{"compound": "V₃Nb₂TiN₆", "space_group": "P1", "system": "v_{N}× (site 4 of 6), vs. pure elements, 36 atoms/cell", "method": "DFT-r2SCAN", "remark": "doubtful: it includes the strain energy of another functional's geometry", "ΔE_f [eV]": 1.85}
{"compound": "Nb₃S₄", "space_group": "P6₃/m", "system": "Ir_{Nb}, on 1 of 12 sublattice sites", "method": "DFT-HSE06", "electronic DOS in a window of about ±0.4 eV centered on the Fermi energy [states/eV per atom]": 0.265}